Computed values

compound  symmetry  system  method  remark  average lateral strain [%]
O₆PbSrTiZr  P4mm, no. 99  [001] axis strained uniaxially by +3%  DFT-PBEsol  -  -0.798
Ge₂La₂Mg  P4/mbm, no. 127  [110] axis strained uniaxially by -2%  DFT-PBEsol  -  0.409
HfSnPtSe6  P3m1  -1% uniaxial strain along [1-100]  PBE+D3(BJ)  -  0.319
Ruddlesden–Popper Cl₂Co₂O₅Sr₃  -  [110] axis strained uniaxially by +0.75%  PBE+D3(BJ)  -  -0.229
In3GaTeSe3  P3m1  +2% uniaxial strain along [0001]  PBE+D3(BJ)  -  -0.229
K3TaNb2O9  P4mm  +3% uniaxial strain along [110]  DFT-PBEsol  -  -0.912
Cs₃CuO  P6₃/mmc, no. 194  [11̄00] axis strained uniaxially by +1%  DFT-PBEsol  doubtful  -0.244
MnFeNi  P3m1  -2.25% uniaxial strain along [0001]  DFT-PBEsol  -  0.433
AgCo₄Cu₃  I4/mmm, no. 139  [001] axis strained uniaxially by +0.8%  DFT-PBE  doubtful  -0.275
Mn₂STe  Pm, no. 6  [100] axis strained uniaxially by +0.75%  DFT-PBEsol  -  -0.302
C₂SiTi  P3m1, no. 156  [112̄0] axis strained uniaxially by -1.6%  DFT-PBEsol  -  0.394
As₃Ga₄P  R3m, no. 160  [0001] axis strained uniaxially by -1.5%  DFT-PBE  -  0.269